With r²SCAN, we obtain for monoclinic InGaO [P21/c] a density of 5.73 g/cm³, a cohesive energy of 3.86 eV/atom and a states at Fermi level of 0.08 per eV per atom.